Simulation summary

NaAgSe (F-43m) | rSCAN | formation energy from the elements -0.67 eV atom⁻¹
cubic NaAg3ZrSe4 (P-43m) | DFT-PBEsol | formation energy from the elements -0.68 eV atom⁻¹
tetragonal Ag3H2F (I4/mmm) | hybrid DFT (HSE06) | formation energy from the elements -0.15 eV atom⁻¹
tetragonal BaAl4Ge2Si (P4/mmm) | PBEsol+D3(BJ) (remark: doubtful: it includes the strain energy of another functional's geometry) | formation energy from the elements -0.19 eV atom⁻¹
tetragonal TaNbN (P4/nmm) | DFT-PBEsol | formation energy from the elements -0.82 eV atom⁻¹
orthorhombic Cs3Au2Cl (Immm) | MACE-MPA-0+D3(BJ) (machine-learned potential) | formation energy from the elements -0.84 eV atom⁻¹
tetragonal KAuS2 (P4/mbm) | r2SCAN+D3(BJ) (remark: doubtful: it includes the strain energy of another functional's geometry) | formation energy from the elements -0.74 eV atom⁻¹
rhombohedral Nb4Rh (R-3m) | hybrid DFT (HSE06) (remark: doubtful: it includes the strain energy of another functional's geometry) | formation energy from the elements -0.22 eV atom⁻¹
hexagonal K2Zn2PAs (P-6m2) | MS2 | formation energy from the elements -0.43 eV atom⁻¹
tetragonal SbOBr (P4/nmm) | RPA@r2SCAN | formation energy from the elements -1.12 eV atom⁻¹
monoclinic Mg3BeH4F4 (C2) | DFT (r2SCAN) | formation energy from the elements -1.82 eV atom⁻¹
rhombohedral Ta2W4Nb (R-3m) | DFT (r2SCAN) | formation energy from the elements -0.07 eV atom⁻¹